{"compound": "Al2 As1 P1", "space_group": "R-3m", "method": "PET-OMat-S (machine-learned potential)", "shear modulus (Hill average) [GPa]": 38.34, "Young's modulus (Hill average) [GPa]": 96.32, "elastic constant C11 [GPa]": 122.9, "elastic constant C12 [GPa]": 42.16, "elastic constant C13 [GPa]": 30.23, "elastic constant C33 [GPa]": 141.7}
{"compound": "NbV2Al", "space_group": "I4/mmm", "method": "HSE", "energy of formation [eV/atom]": -0.18}